At the hybrid DFT (HSE06) level, an Al–H defect pair (Al_Hf–Hᵢ) in ordered Hf₀.₅Zr₀.₅O₂ (Pc) (polar orthorhombic phase, Hf and Zr in alternate (001) planes, charge +1, spin 1/2, about C1 symmetry, nucleus: Hf with 7 O at 2.08 to 2.22 Å, 2.13 Å from the atom with the most spin) (remark: a lower, rearranged state exists; the isotropic part lacks core polarization) shows a smallest-magnitude principal value of the ¹⁷⁷Hf hyperfine tensor of -22.0 MHz, an intermediate-magnitude principal value of the ¹⁷⁷Hf hyperfine tensor of -22.8 MHz and a ¹⁷⁷Hf principal hyperfine coupling constant (largest in magnitude) of -24.7 MHz. At the HSE06 on r2SCAN geometries level, an O atom (bonded to 1 In, 1 Ga and 2 Zn; 2.80 Å from the defect) at interstitial H (charge -1; as H on metal; nearest metals In at 1.8 Å, In at 2.1 Å, Zn at 2.2 Å, Zn at 2.4 Å and Zn at 3.2 Å) in amorphous 1:1:4 indium-gallium-zinc oxide (remark: such values missed their lab check; a learned potential made the glass; usually not the lowest form at this charge) shows a ¹⁷O C_Q of 2.98 MHz. According to hybrid DFT (HSE06), polar orthorhombic (Pca21) HfO2 with S on 6.25% of the anion sites (stress-free, Hf32O60S4 cell) (remark: not checked against measurements) has a BH of 203 GPa and a polycrystalline shear modulus in the Hill approximation of 97 GPa. At the RPBE//rev-vdW-DF2 level, the reaction 2 NiCp(NO)(g) + 15/2 Al(CH3)2Cl(g) → Ni2Al3(s) + 2 AlCp(g) + 5/2 AlCl3(g) + 2 CO(g) + 3 H2(g) + N2(g) + 13 CH3(g) (remark: this method missed its lab check, putting depositions too far uphill) shows an electronic energy of reaction of 21.05 eV, a Gibbs reaction energy at 200 °C, all gases at 1 bar each of 10.95 eV, a Gibbs reaction energy at 300 °C, all gases at 1 bar each of 9.23 eV and a Gibbs reaction energy at 400 °C, all gases at 1 bar each of 7.51 eV. According to hybrid DFT (HSE06), Zn incorporated on the Si sublattice (ZnSi) in 3C-SiC (3C polytype, charge 0, spin 1, about C3v symmetry, nucleus: Zn with 4 C at 1.96 to 2.09 Å, part of the defect, 2.08 Å from the atom with the most spin) (remark: the isotropic part lacks core polarization) has a ⁶⁷Zn A-tensor principal value closest to zero of -39.6 MHz, an intermediate-magnitude principal value of the ⁶⁷Zn hyperfine tensor of -39.6 MHz and a principal component of A(⁶⁷Zn) with the largest absolute value of -57.8 MHz. At the DFT (LDA) level, perovskite (PbTiO₃)_8 containing 1 substitutional Zr at Ti positions (stress-free) (remark: not checked against measurements; functionals give different forms of the perovskite cell) shows a total energy minus the combined energy of 0.875 PbTiO₃ and 0.125 PbZrO₃, each in the perovskite structure of 26.4 meV per formula unit. According to PBEsol on r2SCAN geometries, the recoil ejection of S from the surface of S/Mo(110) at a coverage of 3.6 atoms/nm² (kick along the outward normal to the S atom, which has 4 S-Mo bonds to the surface and is outermost, 0.84 nm² cell at 0 K) (remark: the same calculation in r2SCAN missed its lab check on differences between elements' cohesive energies) has an unrelaxed removal energy of neutral S (all atoms fixed) of 7.01 eV. According to PW6B95-D3(BJ)//ωB97X-D3(BJ), the post-reaction complex for the gas-phase ligand metathesis HfF₄ + In(CH₃)₃ → Hf(CH₃)F₃ + In(CH₃)₂F (singlet) (remark: not checked against measurements) has a H(298 K) − ΣH(free reactants, 298 K) of -73.3 kJ mol⁻¹. At the HSE06 on r2SCAN+rVV10 geometries level, layered hexagonal (held flat) GaN with Li on 4.17% of the cation sites and Ta on 4.17% of the cation sites (stress-free, one quasi-random Ga44Li2Ta2N48 cell) (remark: not checked against measurements) shows a valence band offset relative to the wurtzite phase (anion-aligned) of 0.46 eV and a CBM offset from the wurtzite phase with alignment at the anions of 0.00 eV. According to r2SCAN on HSE06 geometries, a Ga–H defect pair (Ga_Mg–Hᵢ) in MgO (Fm3̄m) (charge -1, spin 1/2, about C3v symmetry, nucleus: Mg with 6 O at 2.01 to 2.12 Å, 4.29 Å from the atom with the most spin, mean of 3 alike) (remark: this charge is never the stable one) has a ²⁵Mg quadrupolar coupling constant CQ of -4.92 MHz and a local spin population from Voronoi analysis of 0.010 electrons. According to r2SCAN with semicore states, an O atom (bonded to 3 Ga at 1.84 to 1.90 Å) in a-GaZnO (Ga:Zn = 2:1) (defect-free, quenched sample 7) (remark: such values missed their lab check; a learned potential made the glass) has a ¹⁷O C_Q of 5.11 MHz. At the CCSD(T)//ωB97X-D3(BJ) level, the gas-phase protolysis SiCl(CH3)3 + PH3 → CH3SiCl(CH3)PH2 + CH4 shows a molar reaction enthalpy ΔrH at T = 298 K of -14.1 kJ mol⁻¹. At the DFT (PBEsol) level, Al diffusion along the Σ13 (320)[001] symmetric tilt grain boundary in fcc Cu (remark: the same calculation in r2SCAN missed its lab check) shows a substitutional Al energy relative to the most stable Al site there of 0.00 eV, an E(Al_Cu + V_Cu pair) − E(most stable Al state there) of 0.22 eV and an interstitial or interstitialcy Al defect energy, with the most stable Al state there as zero of 0.28 eV. According to optB86b-vdW on r2SCAN geometries, Ta incorporated on the Ti sublattice (TaTi) in AlTi₂N (P6₃/mmc) (remark: not checked against measurements) has a dissolution energy of Ta with elemental bulk Ta and Ti as reference states of 0.91 eV. According to r2SCAN+rVV10, the reaction Ti-O + CH3OH → Ti-OCH3 + H-O of one molecule with one Ti-O bond in amorphous TiO2 (at one 1.93 Å bond picked for a low product, with the attacked Ti bonded to 5 O, and the leaving O to 2 Ti at an angle of 155° to the bond, at the transition state) (remark: a learned potential made the glass; other bonds change too; the attacked bond doesn't fully break) has an imaginary-mode wavenumber with the rest of the host held rigid of 887 cm⁻¹, a r(Ti_attacked–O_leaving) of 2.12 angstrom, a separation between the Ti under attack and the incoming molecule's O of 2.12 angstrom, a distance d(O–H) between the molecule's O and the H being transferred of 1.18 angstrom and a leaving O–transferred H separation of 1.27 angstrom. According to B3LYP-D4/C-PCM, the first transition state in the aqueous cleavage of the Si-O bond of Si((CH2)3NH2)(OH)2-OSiH3 (a cluster model of a low-k film or a silane's monolayer) by acid hydrolysis with H3O⁺ (3 further explicit waters, etchant at 1 mol/L, associative path; at this point: Si-O forms) (remark: a structure keeps a stray imaginary mode) has a r(Si–O_leaving) of 1.721 angstrom, an unsigned wavenumber of the imaginary mode of 75 cm⁻¹, a Si···O distance for the bond being formed of 2.201 angstrom and a forming bond–leaving group bond angle of 175 deg. At the r2SCAN+rVV10 level, the band of the torsion of OH bonded to Hf (mixed with the Hf-O stretch of OH bonded to Hf; one mode per cell) at the reacting site before the step O-H* + AlMe3 → O-AlMe2* + CH4 on hydroxylated (1̄11) face of monoclinic-phase HfO₂ with singly coordinated OH at 2.3 nm⁻² and bridging OH at 2.3 nm⁻² (1.3 nm² cell) shows an assigned motion's contribution to the vibrational band of 62 %. At the LAK on r2SCAN geometries level, a Zn atom (bonded to 4 O; 2.58 Å from the defect) at an O vacancy holding two H (charge +2; as one H on metal and a hydroxyl; the missing O was bonded to 2 Ga and 1 Zn; nearest metals Ga at 1.7 Å, Zn at 2.0 Å, Ga at 2.9 Å, Zn at 3.0 Å and Ga at 3.3 Å) in amorphous Ga-Zn oxide (Ga:Zn = 1:5) (remark: such values missed their lab check; a learned potential made the glass) shows a ⁶⁷Zn C_Q of 17.0 MHz. According to rev-vdW-DF2, an ordered monolayer of the phosphonic acid C10H6F17O3P (R-PO(OH)2 → RPO3H* + ½ H2, R = 1H,1H,2H,2H-perfluorodecyl) on clean Pt(111) single-crystal surface (2.5 molecules per nm², 1 per cell) (remark: this kind of calculation missed its lab check; such changes were mostly too negative) has an overlayer-induced change in work function ΔW of -0.13 eV. At the rev-vdW-DF2 with spin-orbit coupling level, 6-layer WSe₂ with AbA BcB AbA BcB CaC BcB stacking (sites lettered from the bottom, anions in capitals) (remark: not checked against measurements) shows a CBM weight on layer 5 from the bottom of 8 % and a CBM weight on layer 6 from the bottom of 3 %. At the DFT (r2SCAN) level, an O atom (bonded to 2 In and 1 Zn; 2.74 Å from the defect) at an O vacancy holding one H (charge +1; as H on metal; the missing O was bonded to 2 In and 2 Zn; nearest metals Zn at 1.9 Å, In at 2.1 Å, Zn at 2.6 Å, In at 3.0 Å and In at 3.6 Å) in a-InZnO (In:Zn = 1:1) (remark: such values missed their lab check; a learned potential made the glass) shows a ¹⁷O C_Q of 3.32 MHz and a quadrupole asymmetry parameter η of 0.47. According to DFT (r2SCAN), a Zn atom (bonded to 4 O; 3.39 Å from the defect) at an O vacancy holding one H (charge -1; as H on metal; the missing O was bonded to 4 In; nearest metals In at 1.7 Å, In at 2.4 Å, In at 2.5 Å, In at 2.5 Å and Zn at 2.8 Å) in a-InZnO (In:Zn = 2:1) (remark: not checked against measurements; a learned potential made the glass; it may ionize in a larger cell; metals trap two of the electrons, and in HSE06 such forms are almost never as stable as charge +1; includes a lasting rearrangement of the glass; without the cell's charged background, about 0.2 eV higher per unit of positive charge; with the core hole its sign may differ) has an initial-state ΔBE(Zn 1s) vs. the Zn mean in the defect-free film of -0.20 eV and a Zn 1s binding energy shift in the initial-state approximation, relative to the same atom without the defect of -0.10 eV. At the LC-ωPBE-D3(BJ)/SMD//B3LYP-D4 level, Ge-N scission by HF₂⁻ at an oxidized Ge nitride surface (aqueous, cluster model GeF₃-NH₂) (3 further explicit waters, etchant at 1 mol/L, associative path) (remark: this method missed its lab check) shows a relative Gibbs energy of the pre-reactive complex (25 °C, separated reactants as zero) of 30.7 kJ mol⁻¹, a free energy of intermediate 1 (adduct) at 25 °C with respect to the separated reactants of -9.9 kJ mol⁻¹, a ΔG‡ of TS2 (2 H transfers) measured from the separated reactants at 25 °C of -9.5 kJ mol⁻¹, a relative Gibbs energy of the adduct INT2 (25 °C, separated reactants as zero) of -21.1 kJ mol⁻¹, a TS3 Gibbs energy vs. free reactants (3 H transfers, 25 °C) of -20.8 kJ mol⁻¹ and a Gibbs energy ΔG at 25 °C of the third intermediate (an adduct) referenced to infinitely separated reactants of -47.5 kJ mol⁻¹. According to DFT (LDA), a perovskite superlattice with CaTiO₃ and CaZrO₃ layered parallel to the (111) plane (1 and 1 cation planes in turn, stress-free, space group P21/c, pseudocubic axes a ≤ b ≤ c) (remark: the same calculation in r2SCAN+rVV10 missed its lab check) has a soft phonon frequency for polarization along a of 122 cm⁻¹, a soft-mode frequency (E ∥ b) of 195 cm⁻¹, a soft-mode frequency along the c axis of 195 cm⁻¹, a Δε_soft/ε_ion along a of 0.29, a soft-mode fraction of the ionic dielectric constant along b of 0.35 and a relative contribution of the soft mode to the lattice dielectric constant along c of 0.35. According to HSE06 on r2SCAN geometries, an O atom (bonded to 4 Zn; 2.87 Å from the defect) at an O vacancy holding two H (charge +2; as one H on metal and a hydroxyl; the missing O was bonded to 1 Ga and 3 Zn; nearest metals Zn at 1.9 Å, Zn at 2.0 Å, Zn at 2.3 Å, Ga at 3.1 Å and Zn at 3.4 Å) in amorphous 2:1:3 indium-gallium-zinc oxide (remark: such values missed their lab check; a learned potential made the glass) has a ¹⁷O C_Q of 2.90 MHz. According to HSE06 on r2SCAN geometries, an In atom (neighbours O at 2.06, 2.12, 2.14 and 2.37 Å; nearest metal Zn at 2.80 Å; 1.93 Å from the defect) with the most spin in its sphere at an O vacancy with one H 3.1 Å away (charge 0; as H on metal; the missing O was bonded to 2 Ga and 1 Zn; the metals nearest to the vacant site are In at 1.9 Å, Zn at 2.2 Å, Ga at 2.7 Å, In at 3.0 Å and Ga at 3.1 Å) in amorphous 1:1:2 indium-gallium-zinc oxide (remark: not checked against measurements; a learned potential made the glass; it may ionize in a larger cell; this method's Ga and In couplings were 30 to 70% too small in two measured radicals; the isotropic part lacks core polarization; this form is never the stable one in HSE06) has an isotropic part of the ¹¹⁵In hyperfine tensor of 4380 MHz, a principal hyperfine parameter Aii of ¹¹⁵In (smallest in magnitude) of 4293 MHz, a ¹¹⁵In hyperfine interaction along the principal axis of second-strongest coupling of 4299 MHz and a principal hyperfine parameter Aii of ¹¹⁵In (largest in magnitude) of 4548 MHz. According to DD-RSH-CAM, Ag in an interstitial position (Agᵢ) in zincblende ZnSe (F4̄3m) has a nearest-neighbour Ag–Zn distance, charge state +1 of 2.65 angstrom. At the DFT (r2SCAN) level, tetragonal (P42/nmc) ZrO₂ with Se on 1.56% of the anion sites (stress-free, Zr32O63Se cell) (remark: the same calculation in r2SCAN+rVV10 missed its lab check) shows an E − E_Pca2_1 of 35.9 meV per formula unit. According to DFT (r2SCAN), O vacancy in the vicinity of the a-Al₂O₃/a-HfO₂ interface (1.9 Å into the amorphous Al2O3 from interface 1) (remark: one site in one model; shallow levels aren't counted; a lower structure may be missing) has a stable charge state at the a-HfO₂ VBM of 2 e and a stable charge state with the Fermi level at the conduction band minimum of a-HfO₂ of 0.00 e. According to rev-vdW-DF2//r2SCAN+rVV10, the reaction O-H* + O-Al(OH)2* → (O)2Al(OH)* + H2O (condensation; following O-H* + AlMe3 → O-AlMe2* + CH4 and then O-AlMe2* + H2O → O-AlMe(OH)* + CH4 and then O-AlMe(OH)* + H2O → O-Al(OH)2* + CH4; the grafted Al is bonded to one O and one OH of the surface) on α-Al₂O₃(0001) hydroxylated to 15.3 bridging OH/nm² (1.37 nm² cell) (remark: not checked against measurements) has a barrier height ΔE‡ of 0.71 eV and a reverse barrier from the adsorbed products of 0.36 eV. At the PBEsol on r2SCAN geometries level, interstitial F (2.4 Å into the orthorhombic Hf0.5Zr0.5O2 from the electrode's outer plane that the polarization points towards; nearest its centre are F at 0.0 Å, Hf at 2.1 Å and Hf at 2.1 Å) in a stack of orthorhombic Hf₀.₅Zr₀.₅O₂ capacitor with TiN(111) electrodes and an excess of 5.6 oxygen atoms per nm² (remark: atoms' shifts narrowly missed their lab check; one small model of the interface; the oxide has a head-to-head domain wall) shows a defect-induced initial-state Ti 2p core-level shift for one atom 3.2 Å from the defect center of 0.08 eV, a defect-induced initial-state Hf 4f core-level shift for one atom 3.3 Å from the defect center of -0.19 eV and a defect-induced initial-state Ti 2p core-level shift for one atom 3.4 Å from the defect center of 0.09 eV. According to r2SCAN-D4/SMD//B3LYP-D4, Si-O bond cleavage in the Si(OH)₃-OC(O)CH₃ cluster model of deposited SiO₂ by HF in aqueous solution (3 further explicit waters, etchant at 1 mol/L, associative path) (remark: this method missed its lab check) has a relative Gibbs energy of the pre-reactive complex (25 °C, separated reactants as zero) of 9.7 kJ mol⁻¹, a Gibbs energy change at 25 °C on going from the separated reactants to transition state 1 (Si-F formation accompanied by 2 H transfers) of 31.7 kJ mol⁻¹, a free energy of intermediate 1 (adduct) at 25 °C with respect to the separated reactants of 4.2 kJ mol⁻¹, a Gibbs free energy change from the isolated reactants to the second transition state (hydrogen transfer) at 25 °C of -1.4 kJ mol⁻¹, a relative Gibbs energy of the adduct INT2 (25 °C, separated reactants as zero) of -1.6 kJ mol⁻¹ and a product-complex free energy at 25 °C, referenced to the free reactants of -29.4 kJ mol⁻¹.